DFT results

Calculations on the gas-phase dissociative electron attachment e⁻ + Al(allyl)3 → Al(allyl)2⁻ + allyl with B2GP-PLYP-D3(BJ)//ωB97X-D3(BJ) (remark: not checked against measurements) yield a thermochemical threshold energy at 0 K of 1.50 eV.

Calculations on the process e⁻ + Co(SiCl3)(CO)2 → Co(CO)2 + SiCl3⁻ (dissociative attachment, gas phase) with PBE0-D3(BJ)//ωB97X-D3(BJ) (remark: not checked against measurements; the double hybrid and the other functionals disagree; a ground state's spin is unsure) yield a thermochemical threshold energy at 0 K of -0.63 eV.

With r²SCAN-D4//ωB97X-D3(BJ), we obtain for the gas-phase electron–IrO2Cl collision process yielding the IrOCl⁺ fragment ion, a neutral O atom and 2 free electrons (remark: not checked against measurements) a thermochemical threshold energy at 0 K of 15.18 eV.

With PBE0-D3(BJ)//ωB97X-D3(BJ), we obtain for the gas-phase dissociative ionization e⁻ + Ta(O)H2 → TaH2 + O⁺ + 2 e⁻ (remark: not checked against measurements; a ground state's spin is unsure) a thermochemical threshold energy at 0 K of 22.12 eV.

With B2GP-PLYP-D3(BJ)//ωB97X-D3(BJ), we obtain for the gas-phase dissociative ionization e⁻ + MoCl2(CO) → MoCl2 + CO⁺ + 2 e⁻ (remark: not checked against measurements; a ground state's spin is unsure) a thermochemical threshold energy at 0 K of 15.10 eV.

Calculations on Cl⁻ production by DEA to gas-phase CrCl2 with CrCl as the neutral fragment with B2GP-PLYP-D3(BJ)//ωB97X-D3(BJ) (remark: not checked against measurements) yield a thermochemical threshold energy at 0 K of 0.24 eV.

Calculations on the appearance of I⁺ from gaseous PtI3 under electron impact (co-products: PtI2 + 2 e⁻) with ωB97M-V//ωB97X-D3(BJ) (remark: not checked against measurements; includes a large, rough spin-orbit shift) yield a thermochemical threshold energy at 0 K of 11.49 eV.

With ωB97M-V//ωB97X-D3(BJ), we obtain for the reaction TaCl4Br(g) + e⁻ → TaCl3Br⁺(g) + Cl⁻(g) + e⁻ (remark: not checked against measurements) a thermochemical threshold energy at 0 K of 7.11 eV.